Simulation summary

Task: estimate the DFT-r2SCAN result for the Si vacancy at the C core of the basal 30° Shockley partial in SiC [P63mc] (4H polytype, Burgers vector 1/3⟨1-100⟩, line along ⟨11-20⟩, glide plane (0001), core structure: glide set, with its core atoms paired along the line, one defect per 12.3 Å of line) (remark: this method missed its lab check in Si; a neighbour fills the vacancy at the core or in the bulk).
Answer: binding energy to the dislocation (positive if they attract, Fermi level 0.44 eV above the valence band) 2.19 eV and binding energy to the dislocation (positive if they attract, Fermi level 1.85 eV above the valence band) 2.87 eV

Task: estimate the rev-vdW-DF2 result for the band of the symmetric C-H stretch of CH3 bonded to O (2 modes per cell) at the reacting site after the step O-H* + Si(nPr)(OMe)3 → O-Si(nPr)(OMe)2* + MeOH on α-cristobalite SiO2(101) slab bearing 4.9 single silanols (≡Si-OH) per square nanometer of surface (slab model with a cell area of 1.6 nm²) (remark: the product may have lower forms).
Answer: mean length of the stretching bonds 1.102 Å

Task: estimate the DFT-HSE06 result for an O vacancy near the interface of amorphous Al2O3 on amorphous InGaZn4O7 (0.4 Å into the amorphous Al2O3 from interface 2, at a site bonded to 2 Al + 1 In) (remark: one site in one model).
Answer: net spin moment (charge state 0) 0.00 μB and shortest distance across the vacancy, Al-In (charge state 0) 2.84 Å

Q: What does B3LYP-D4/C-PCM with 12 explicit outer waters give for the aqueous species Pt(C5H7O2)(H2O)2⁺ (square planar, singlet, ligand bound by 2 carbonyl O; ligand, in any protonation state: acetylacetonate)?
A: The mean bond length from Pt to the ligand's carbonyl O is 1.994 Å, the mean bond length from Pt to water is 2.054 Å, the number of hydrogen bonds donated to the outer waters is 4 and the number of hydrogen bonds accepted from the outer waters is 3.

Q: What does transition-state theory on HSE06-D3(BJ)//r²SCAN+rVV10 with a ωB97M-V cluster correction give for the reaction Ge2H6(g) → GeH3* + GeH3* (dissociative adsorption; GeH3 goes to the Si atom and GeH3 to the As atom) at the two atoms of one dimer (bare Si and bare As) on otherwise H-terminated Si(001)-(2×1) (2.36 nm² simulation cell) (remark: r2SCAN+rVV10 missed its lab check on barriers)?
A: The log10 of the rate constant of crossing the barrier in s⁻¹ (from the adsorbed state, 800 °C) is 9.1 and the log10 of the rate constant of crossing the barrier in s⁻¹ (from the adsorbed state, 1000 °C) is 9.7.

Q: What does HISS give for the nitrogen-on-oxygen substitutional defect in amorphous indium-gallium-zinc oxide (In:Ga:Zn molar ratio of 3:1:1) (O position, pre-defect bond distances (Å): 1.86 (Ga), 2.06 (Zn), 2.34 (In), 2.48 (In)) (remark: a learned potential made the glass; not checked against measurements, and a related check on crystals missed; one site in one model)?
A: The transition level below conduction band (+1/-1) is 0.70 eV and the transition level above valence band (+1/-1) is 2.53 eV.

Task: estimate the HSE06 ΔSCF on r²SCAN geometries result for a Ga atom (with a share of the trapped electrons; neighbours O at 1.84, 1.94 and 1.95 Å; nearest metal Ga at 2.49 Å; 1.6 Å from the defect) at an O vacancy (charge 0; the missing O was bonded to 3 Ga; nearest metals Ga at 1.6 Å, Ga at 1.6 Å, Ga at 1.9 Å, Ga at 3.4 Å and Ga at 3.5 Å) in non-crystalline Ga2O3 (remark: not checked against measurements; a learned potential made the glass).
Answer: core-level Ga 2p binding-energy shift (relative to its element's mean in the defect-free film) 0.14 eV

Q: What does r²SCAN+rVV10 on rev-vdW-DF2 geometries give for an ordered monolayer of the carboxylic acid C13H10O2 (R-COOH → RCOO* + H*, R = biphenyl-4-yl, H* on a surface anion) on clean (0001) facet of α-phase Al2O3 (molecules packed at 2.56 per nm², 1 to a cell) (remark: not checked against measurements)?
A: The reaction energy per molecule (from the uncoated surface and the gas, negative if favourable) is -2.84 eV.

Q: What does transition-state theory on r²SCAN+rVV10 give for the reaction [C6H5N]H* + HfCl4 → [C6H5N]HfCl3* + HCl at a full inhibitor layer of aniline (bound by aniline + OH* → C6H6N* + H2O; 2.3 per nm²) on hydroxylated m-ZrO2(-111) with 4.5 bridging OH/nm² (1.33 nm² surface unit cell, gas-phase pressure of 10 Pa) (remark: not checked against measurements; a higher saddle may lie on the way; from a constrained structure, not a true saddle; the true top may be higher; with estimated vibrations)?
A: The log10 of the prefactor of the reaction from the adsorbed state in s⁻¹ (250 °C) is 13.1 and the log10 of the rate constant of the reaction from the adsorbed state in s⁻¹ (250 °C) is 2.5.

Q: What does PBE0-D3(BJ) on r²SCAN+rVV10 geometries give for one Ne atom in amorphous SiO2 with one OH group per six Si atoms (Si36O75H6 model) (lowest-energy interstitial site of one cell, centre 3.27 Å from the nearest pristine host atom, shortest contact with the host Ne···O 3.27 Å) (remark: not checked against measurements; the glass is a bond-switching model)?
A: The solution energy (from the free gas, negative if bound) is -0.11 eV.

Task: estimate the transition-state theory on optB88-vdW//r²SCAN+rVV10 result for the reaction MoCp2H2 → MoH(C5H5)2* + H* (MoCp2H2 = bis(cyclopentadienyl)dihydridomolybdenum) at a full inhibitor layer of acetic acid (bound by AcOH → C2H3O2* + ½ H2; 7.4 per nm²) on W(110) (clean surface) (1.48 nm² surface unit cell, gas-phase pressure of 10 Pa) (remark: not checked against measurements; from a constrained structure, not a true saddle; the inhibitors move aside, over an unknown barrier; with estimated vibrations).
Answer: Arrhenius activation energy of the reaction from the adsorbed state (250 °C) 5.29 eV, log10 of the rate constant of the reaction from the adsorbed state in s⁻¹ (250 °C) -38.7 and log10 of the reaction probability per collision (250 °C) -51.0

Task: estimate the DFT-PBEsol result for wurtzite GaN with Lu on 16.7% of the cation sites ((0001) film at -2% biaxial strain, one quasi-random Ga40Lu8N48 cell, single domain) (remark: not checked against measurements).
Answer: elastic constant C11 308 GPa, elastic constant C12 149 GPa, elastic constant C13 118 GPa, elastic constant C33 320 GPa and elastic constant C44 68 GPa

Q: What does HSE06 (partly with r²SCAN force constants) + T-matrix and Boltzmann transport give for Sb incorporated on the Si sublattice (SbSi) in β-silicon nitride (Sb relaxed into a vacancy–Sb_i-like complex with q = -1, phonon–electron scattering omitted, directional avg.) (remark: the same calculation in r2SCAN missed its lab check on dopants that give free carriers; the defect's scattering is probably a little low; this method makes the pure crystal's conductivity far too high; a defect's relative effect may be much too large)?
A: The threshold defect concentration (lowering the lattice thermal conductivity at 300 K by 10%) is 2.4e+18 cm⁻³ and the threshold defect concentration (lowering the lattice thermal conductivity at 300 K by 50%) is 3.4e+19 cm⁻³.

Q: What does ωB97M-V//ωB97X-D3(BJ) give for gaseous IrHCl3 (name: trichlorohydridoiridium)?
A: The change in the anion's energy on relaxing from the neutral's geometry is -0.40 eV.

Q: What does DFT-r2SCAN give for InGaZnO4:Si (R3m, 25% substitution on the In site, [Si] = 3.1×10²¹ cm⁻³) (layered Ga/Zn ordering, periodically repeated neutral impurities, r2SCAN lattice of the pure host crystal, spin-orbit coupling not included) (remark: the same calculation in HSE06 missed its lab check)?
A: The theoretical change in the band gap on doping (between the host-like band edges) is -0.295 eV.

Q: What does DFT-r2SCAN give for an In atom (bonded to 5 O; to 6 O without the defect; 2.31 Å from the defect) at an O vacancy (charge +2; the missing O was bonded to 2 In and 1 Zn; nearest metals In at 2.3 Å, Zn at 2.3 Å, In at 2.7 Å, Zn at 2.8 Å and Zn at 2.9 Å) in amorphous In-Zn mixed oxide with a molar In-to-Zn ratio of 1:3 (remark: not checked against measurements; a learned potential made the glass; without the cell's charged background, about 0.2 eV higher per unit of positive charge; with the core hole its sign may differ)?
A: The initial-state In 1s binding-energy shift (relative to its element's mean in the defect-free film) is 0.42 eV and the initial-state In 1s binding-energy shift (relative to the same atom without the defect) is 0.57 eV.